With GGA-PBEsol, we obtain for antiperovskite SnCa<sub>3</sub>O (space group Pm-3m) (-1.5% uniaxial strain along [111]) an energy relative to the unstrained cell of 2.035 meV/atom and a uniaxial stress, positive in tension of -1.910 GPa. With r²SCAN, we obtain for NaTaF6 (space group Fm-3m) a calculated band gap of 7.15 eV. Calculations on FrIrF6 (space group R-3) with HSE06 yield a largest spin moment on one atom of 1.130 μB. With r²SCAN, we obtain for Ag<sub>4</sub>Mg<sub>2</sub>Si<sub>2</sub>Se<sub>5</sub>S<sub>3</sub> (space group P1) an energy of formation of -0.68 eV/atom. With r²SCAN+D3(BJ)-ATM, we obtain for LuK<sub>3</sub>Br<sub>6</sub> (space group C2/m) a mean electronic relative permittivity of 2.671 and a long-wavelength refractive index (mean over directions) of 1.634. With HSE06, we obtain for wurtzite indium nitride (space group P6<sub>3</sub>mc) a calculated smallest direct gap of 0.686 eV. Measurements on it find a band gap of 0.7 eV (approximate). With PET-MAD-S 1.6 (machine-learned potential), we obtain for WZrN<sub>2</sub> (space group P-6) a bulk modulus of 282 GPa. Calculations on ZnMg<sub>5</sub>O<sub>6</sub> (space group P-3m1) (+2.25% biaxial strain in the (0001) plane) with HSE06 yield a calculated band gap of 5.15 eV. With r²SCAN, we obtain for ordered SrMg<sub>0.5</sub>Zn<sub>0.5</sub> (space group Cmmm) a density of states within about 0.4 eV of the Fermi level of 0.758 states/eV per atom. Calculations on Mo<sub>2</sub>PtS<sub>3</sub>Se<sub>3</sub> (space group P3m1) with GFN1-xTB (tight binding) (remark: doubtful: it relaxed to a cell whose proportions differ from the given one's by over 8%) yield a volume of 18.6 Å³/atom. With HISS, we obtain for FeAg<sub>2</sub>Br<sub>4</sub> (space group Cmmm) a net moment of 0.57 μB/atom. With PET-OMat-S (machine-learned potential), we obtain for V<sub>3</sub>Ba<sub>2</sub>O<sub>9</sub> (space group P2<sub>1</sub>) (+1.5% uniaxial strain along [001]) an energy relative to the unstrained cell of 1.117 meV/atom and a uniaxial stress, positive in tension of 1.468 GPa. Calculations on AgIrPt<sub>2</sub> (space group Pmmm) with rev-vdW-DF2 yield an energy of formation of 0.14 eV/atom. Calculations on AgBS<sub>2</sub> (space group I-42d) with GGA-PBEsol yield an energy of formation of -0.30 eV/atom. Calculations on Zn<sub>2</sub>In<sub>2</sub>MgSr (space group P-3m1) with r²SCAN yield a density of 5.516 g/cm³, a mean distance to the nearest neighbour of 2.875 Å, a lattice constant a of 4.628 Å, a lattice constant c of 7.664 Å and a mean distance from the In site to its 7 nearest neighbours of 2.936 Å. With HSE06+D3, we obtain for Te2AsPI2 (space group Pm) a volume of 30.6 Å³/atom.